crystal & symmetry & case & theory & remark & ionization potential [eV] \\
\hline
MgZn₂S₂Te(100) surface & No. 44 & 10.0 Å thick & rev-vdW-DF2 & - & 5.31 \\
Pb₂HgF₆(110) surface & No. 71 & 10.0 Å thick & HSE & - & 7.74 \\
RbMo₃Se₃(0001) surface & No. 176 & 4.5 Å thick & r2SCAN+D3(BJ)-ATM & - & 4.40 \\
Al₂PSb(112̄0) surface & No. 160 & 4.1 Å thick & DFT-LDA & - & 5.73 \\
wurtsalt ZnZrN₂(112̄0) surface & - & 8.2 Å thick & r²SCAN & - & 4.47 \\
ScSb₃Se₄Te₂ & No. 8 & nanosheet, 1L & DFT-LDA & doubtful & 5.87 \\
strontium orthosilicate(001) surface & No. 70 & 12.9 Å thick & HISS & - & 7.45 \\
RbCoBiCl₆(112̄0) surface & No. 149 & 10.0 Å thick & HISS & - & 7.87 \\